Calculated properties

When HfOS in P213 is calculated with HSE06, the calculated VBM–CBM gap is 3.99 eV.
We ran r²SCAN on Ba3SrGa2Sb2O12 in P63mc and found that its calculated VBM–CBM gap is 2.16 eV.
We ran G0W0 with spin-orbit coupling on BiIn2O3F3 in P21/c and found that its calculated VBM–CBM gap is 3.98 eV.
When ThNi3 in Immm is calculated with r2SCAN+rVV10, the calculated VBM–CBM gap is 0.00 eV.